Formula  Symmetry  Case  Functional  Remark  Result
m-HfO2  -  Nb at the Hf position adjacent to a vacancy on the O sublattice, 3-coordinate O site, mean O–Hf bond length 2.08 Å, spin-only moments 0 μB (charge +3) and 1 μB (charge +2)  DD-r2SCAN  the pair isn't bound at some charges; the host also self-traps holes; such barriers missed their lab check, and real ones can be far lower  classical capture barrier from the configuration-coordinate curves (hole capture at charge +2) 1.46 eV; Marcus capture barrier (hole capture at charge +2) 1.15 eV
alpha-GaN  -  Si at the Ga position adjacent to a vacancy on the N sublattice, spin magnetic moments of 1 and 0 μB in charge states +1 and 0, respectively  HSE  the pair isn't bound at some charges; such barriers missed their lab check, and real ones can be far lower  classical capture barrier from the configuration-coordinate curves (electron capture at charge +1) 0.08 eV; Marcus capture barrier (electron capture at charge +1) 0.06 eV; classical capture barrier from the configuration-coordinate curves (hole capture at charge 0) 1.47 eV; Marcus capture barrier (hole capture at charge 0) 1.10 eV
4H-SiC  -  Ir at the Si position, at a hexagonal (h) Si lattice site, total spin moment 0 μB in the +1 charge state and 1 μB in the 0 charge state  HSE  from an extrapolated curve; such barriers missed their lab check, and real ones can be far lower  classical capture barrier from the configuration-coordinate curves (electron capture at charge +1) 0.97 eV
β-Si3N4  P63/m, no. 176  Mn at the Si position, spin magnetic moments of 2 and 3 μB in charge states +1 and 0, respectively  r²SCAN  from an extrapolated curve; such barriers missed their lab check, and real ones can be far lower  classical capture barrier from the configuration-coordinate curves (hole capture at charge 0) 0.01 eV; Marcus capture barrier (hole capture at charge 0) 0.02 eV
InGaZnO4  P2/m, no. 10  Fe at the Ga position, no cation disorder, net spin moment per supercell 4 μB in charge state +1 and 5 μB in charge state 0  HISS  such barriers missed their lab check, and real ones can be far lower  classical capture barrier from the configuration-coordinate curves (electron capture at charge +1) 0.62 eV; Marcus capture barrier (electron capture at charge +1) 1.01 eV; classical capture barrier from the configuration-coordinate curves (hole capture at charge 0) 0.02 eV; Marcus capture barrier (hole capture at charge 0) 0.04 eV
beta-Ga2O3  C2/m  W on Ga's site, on the Ga site with 6 O neighbours at a mean 2.00 Å, net spin 0 μB at charge +3 and 1 μB at charge +2  HSE  the host also self-traps holes; such barriers missed their lab check, and real ones can be far lower  classical capture barrier from the configuration-coordinate curves (hole capture at charge +2) 0.18 eV; Marcus capture barrier (hole capture at charge +2) 0.16 eV